Simulation summary

F6KRe (Fm-3m), +3% uniaxial strain along [110] by PET-OMat-S (machine-learned potential) → total energy per atom referenced to zero strain 0.390 meV/atom, stress along the uniaxial loading direction (positive for tension) 0.174 GPa